First-principles data

1. Ti5Cu6Al [Immm]: optB88-vdW (remark: doubtful: it includes the strain energy of another functional's geometry) energy of formation -0.12 eV/atom
2. monoclinic ZrTa2WC4 [C2/m]: vdW-DF-cx (remark: doubtful: it includes the strain energy of another functional's geometry) energy of formation -0.58 eV/atom
3. MgTiNi4 [F-43m]: DFT-PBEsol energy of formation -0.33 eV/atom
4. orthorhombic Mg2AgAuO4 [Cmmm]: MS1 (remark: doubtful: it includes the strain energy of another functional's geometry) energy of formation -1.43 eV/atom
5. cubic LiPd2Zn [Fm-3m]: DFT-HSE06 energy of formation -0.71 eV/atom
6. trigonal Co2BiO6 [P-31m]: DFT-PBEsol energy of formation -1.09 eV/atom
7. monoclinic Sb2AsTe [C2/m]: DFT-HSE06 (remark: doubtful: it includes the strain energy of another functional's geometry) energy of formation 0.11 eV/atom
8. orthorhombic PdPt5Ge3 [Amm2]: DFT (LDA) energy of formation -0.42 eV/atom
9. CrVO4-type GaPO4 [Cmcm]: SevenNet-l3i5+D3(BJ) (machine-learned potential) energy of formation -2.11 eV/atom; vs measured: GaPO4 (trigonal, P3121): formation enthalpy -1413 kJ/mol, or -2.441 eV/atom
10. NiFe [Pm-3m]: DFT-r2SCAN energy of formation 0.04 eV/atom
11. cubic Cs2AgRhCl6 [Fm-3m]: DFT-HSE06 energy of formation -1.33 eV/atom
12. monoclinic Ba4CoNi3Ga8 [Cm]: DFT-HSE06 energy of formation -0.37 eV/atom